Computed values

We ran PBEsol ΔSCF on r²SCAN+rVV10 geometries on an O atom (in C3H7Cl2HfO; bonded to C and Hf) of the adsorbed product of the step O-HfCl3* + iPrOH → O-HfCl2(OiPr)* + HCl (earlier: HfCl4 binds at O-H and loses Cl as HCl) on α-cristobalite SiO2(101) surface with 4.9 single silanol groups per nm² (areal coverage of 0.61 per square nanometer) (remark: not checked against measurements; the product may have lower forms) and found that its core-level O 1s binding-energy shift (relative to O bonded to H and C in gaseous iPrOH) is -1.45 eV.
We ran r²SCAN ΔSCF on an O atom (of a hydroxyl; neighbours Zn at 1.92 Å (which has 3 O), Zn at 2.15 Å (5 O), In at 2.18 Å (7 O); H at 0.989 Å; 0.99 Å from the defect) at interstitial H (charge -1; as a hydroxyl; nearest metals Zn at 2.5 Å, Zn at 2.6 Å, In at 2.6 Å, In at 2.8 Å and Ga at 2.9 Å) in amorphous InGaZnO4 (remark: a learned potential made the glass; metals trap two of the electrons, and in HSE06 such forms are almost never as stable as charge +1; includes a lasting rearrangement of the glass; without the cell's charged background, about 0.2 eV higher per unit of positive charge) and found that its O 1s core-level shift (CLS) from the mean O binding energy in the pristine film is 0.65 eV.
When the O atom (of those within 4 Å) whose 1s level changes most at an O vacancy (charge 0) in amorphous In-Ga-Zn-O (In:Ga:Zn = 1:4:1) is calculated with HSE06 ΔSCF on r²SCAN geometries (remark: not checked against measurements; a learned potential made the glass; some sites include a lasting rearrangement of the glass), the average O 1s chemical shift from the mean oxygen binding energy in the defect-free film (8 sites) is -0.23 eV, the O 1s BE shift vs. the defect-free film's O mean (lowest of 8 sites) is -1.20 eV, the O 1s core-level binding energy shift relative to the O average in the defect-free film (maximum over 8 sites) is 0.27 eV and the O 1s XPS BE shift variability between sites (1 SD, n = 8) is 0.47 eV.